Calculated properties

Crystal & Symmetry & Method & Result \\
\hline
RuCo3Y3 & Cmcm, orthorhombic & r2SCAN & shortest Co–Co bond length 2.28 angstrom; first-neighbor distance r(Co–Ru) 2.46 angstrom; first-neighbor distance r(Y–Co) 2.86 angstrom \\
Ga4Zn3AgBa2 & P-4m2, tetragonal & r2SCAN & first-neighbor distance r(Ag–Ga) 2.65 angstrom; first-neighbor distance r(Zn–Ga) 2.65 angstrom; first-neighbor distance r(Ba–Zn) 3.48 angstrom \\
HfCoCsS3 & P21/m, monoclinic & r2SCAN & first-neighbor distance r(Co–S) 2.29 angstrom; first-neighbor distance r(Hf–S) 2.50 angstrom; first-neighbor distance r(Cs–S) 3.45 angstrom \\
NaSrCd2F8 & Pmmm & r2SCAN & first-neighbor distance r(Cd–F) 2.27 angstrom; first-neighbor distance r(Na–F) 2.38 angstrom; first-neighbor distance r(Sr–F) 2.45 angstrom \\